Simulation summary

Ga2AlSb3 (Cmc21), (100) surface, 13.0 Å film
functional: HSEsol
ionization energy: 5.11 eV